[DFT (PBEsol)] rhombohedral AsGa₂P (R3m), tin incorporated on the gallium sublattice (Sn_Ga) (next to 4 As), 1 out of 16: a = 3.959 angstrom, unit-cell parameter c = 38.71 angstrom, avg. dopant–NN distance (4 neighbors) = 2.601 angstrom, change in average atomic volume = 2.571 %
[DFT (LDA)] monoclinic GeNi₂SiTi₂ (P2₁/m), (0 1 0) facet, 3.7 Å thick layer: work function = 4.6 eV
[DFT (PBE)] orthorhombic As₄CdZn (F222), germanium incorporated on the arsenic sublattice (Ge_As), 1 out of 16: substitution energy = 1.0 eV
[HSE06@PBE] orthorhombic F₂N₂SiZr (Fdd2), (0 1 0) facet, 9.8 Å thick layer: computed VBM–CBM gap = 4.2 eV
[DFT (LDA)] C54 TiGe2 (Fddd), (100) surface, 6.2 Å film: work function = 4.3 eV
[DFT (r2SCAN)] Ba2LaTaO6 (Pm), neutral Ta interstitial, 30-atom cell: max. displacement of host atoms = 1.152 angstrom
[DFT (PBEsol)] orthorhombic O₄TaW (Cmmm): cell volume per atom = 11 Å³ per atom
[DFT (PBE)] rhombohedral CNZr₃ (R3c), phosphorus incorporated on the nitrogen sublattice (P_N), 1 out of 6: D(E) averaged from about 0.4 eV below to about 0.4 eV above EF = 0.612 states/eV per atom